- Cl on O's site in amorphous In-Ga-Zn oxide (In:Ga:Zn = 4:2:3), Fermi level at the conduction band minimum, against ½Cl2 and ½O2: DD-PBE0 (remark: a learned potential made the glass; not checked against measurements; some of its traps are shallow in r2SCAN, and may ionise in a larger cell) σ of the defect formation energy E^f over all sampled sites for q = -1 0.77 eV
- H_i in a-In-Si-O (In:Si = 5:1), electron chemical potential at the CBM, ½H2 as the reservoir: HSE06 (relaxed in HSE06) (remark: a learned potential made the glass; not checked against measurements) σ of the defect formation energy E^f over all sampled sites for q = +1 0.29 eV, site-to-site standard deviation of the defect formation energy (q = -1, hydride only for q = -1) 0.23 eV